RPBE on rescaled r²SCAN geometries predicts that interstitial H in HfB2 (P6/mmm) (under 1 bar of H2, if no compound forms) (remark: not checked against measurements) has a common logarithm of the equilibrium H-to-host atom ratio in solid solution at 100 °C of -28.9, a common logarithm of the equilibrium H-to-host atom ratio in solid solution at 400 °C of -17.6 and a common logarithm of the equilibrium H-to-host atom ratio in solid solution at 800 °C of -12.4.